Formula & Case & Method & Remark & Result \\
\hline
gaseous PdCp(NH2) & name: amido(cyclopentadienyl)palladium & CCSD(T)//ωB97X-D3(BJ) & not checked against measurements; spin-contaminated & vertical IP 7.60 eV; IE_ad 7.20 eV \\
gaseous TaCl4(Me-amd) & name: tetrachloro(N,N'-dimethylacetamidinato)tantalum & B2GP-PLYP-D3(BJ)//ωB97X-D3(BJ) & not checked against measurements & vertical IP 8.86 eV; IE_ad 8.33 eV; EA_vert 1.54 eV; EA_ad 1.78 eV; vertical detachment energy of the anion 1.99 eV \\